Calculated properties

Crystal, Symmetry, System, Method, Result
ScHfRuIr, F-43m, -, r²SCAN, R(450 nm) 40 %; R(550 nm) 46 %; R(633 nm) 53 %; R(650 nm) 55 %
Ga₂CdTe₂Se₂, "C2, no. 5", -, r2SCAN+rVV10 shifted to the HSE06 gap, computed E_onset − E_g 0.20 eV; direct-transition absorption onset at α = 10 × 10⁴ cm⁻¹ 2.88 eV; direct-transition absorption coefficient α(589 nm) 0.74 per μm; ideal solar conversion efficiency of a 0.5 micron thick PV cell without phonon-assisted absorption 18.8 %
YLa₂K₃S₆, "C2/m, no. 12", -, r2SCAN+rVV10, mean atomic volume 27.6 Å3/atom
Ga₇RhLa₂, "P4̄m2, no. 115", -, r²SCAN, R(450 nm) 56 %; R(550 nm) 63 %; R(633 nm) 65 %; R(650 nm) 65 %
Ba5LaS6, C2/m, -, r2SCAN+rVV10, C46 14.9 GPa
Pt₂PdSrO₆, "Cmmm, no. 65", -, r²SCAN, B_0 194 GPa
Al₃Au₆La, "P1, no. 1", -, r²SCAN, DOS at the Fermi level (SOC included) 0.31 per eV per atom
Rb2VI4Cl2, C2/m, -, r2SCAN+U+rVV10, maximum local spin magnetic moment μ_spin within a sphere 1.03 μB
Cu₂LaBaSb₂, "P3̄m1, no. 164", -, r2SCAN+rVV10, principal EFG component V_zz at the Sb site -6.94 ×10²¹ V/m²; EFG asymmetry parameter η at the Sb site 0.00; magnitude of the Sb quadrupole coupling constant 91.2 MHz; max. NQR freq. (Sb) 27.3 MHz
In₂Mg₇, "P3̄1m, no. 162", -, r²SCAN, mean Bader charge on magnesium atoms 0.51 e; mean Bader charge on indium atoms -1.77 e
LiTl, Cmce, -, r²SCAN, R(450 nm) 74 %; R(550 nm) 73 %; R(633 nm) 72 %; R(650 nm) 73 %
Al₂InSc, "P4/mmm, no. 123", -, r²SCAN, density of electronic states at ε_F 0.33 per eV per atom
AlAu₂, "Cmc2₁, no. 36", -, r²SCAN, DOS at the Fermi level (SOC included) 0.17 per eV per atom
Y₄Sb₂TeSe, "P2/m, no. 10", 121Sb Mössbauer resonance, r2SCAN+rVV10, average Mössbauer isomer shift (IS) referenced to InSb 1.70 mm/s
FeRh3Pt2, P4/mmm, -, r²SCAN, computed band gap 0.00 eV
WV₂, "P3̄m1, no. 164", -, r²SCAN, perceptual lightness L* 80; CIE a* 0.00; CIELAB b* 1; C* (CIELAB color) 1
Ag2TeSeS2, Cc, -, r2SCAN+rVV10, C46 -2.4 GPa
Mg₅Al(OH)₁₃·4H₂O, "P1, no. 1", -, r2SCAN+rVV10, m_h* (DOS) 6.0 m0; N_V (300 K) 3.7e+20 per cm³; VB1–VB2 splitting 0.07 eV
MnAgI₄, "I4̄, no. 82", -, r2SCAN+U+rVV10, magnetic moment per atom 0.67 μB per atom
Zn₃CuRh₂, "P4/mmm, no. 123", -, r²SCAN, R(450 nm) 56 %; R(550 nm) 59 %; R(633 nm) 59 %; R(650 nm) 59 %
CrCaOTe₂, "C2/m, no. 12", -, r²SCAN, plasma frequency ω_p 1.83 eV; √⟨v_F²⟩ 2.97 ×10⁵ m/s; resistivity–mean free path product (ρλ) 51.7 ×10⁻¹⁶ Ω m²; lowest free-carrier plasma energy 0.79 eV; largest principal plasma frequency 2.93 eV; ρλ along the most favorable axis 23.3 ×10⁻¹⁶ Ω m²
Ga₄Co₄Y₃, "I4̄3m, no. 217", -, r²SCAN, logarithmic volume derivative of the magnetic moment 4.29; bulk modulus under hydrostatic loading 91.6 GPa
CrMn₄S₈, "R3̄m, no. 166", -, r²SCAN, formation energy -0.87 eV per atom
AlZn₃Au₄Ba₂, "P4̄m2, no. 115", -, r²SCAN, shear modulus G 14.6 GPa; elastic modulus 40.8 GPa; Poisson ratio 0.40; density ρ 9.41 g/cm³; bulk modulus under hydrostatic loading 66.0 GPa; universal anisotropic index 4.9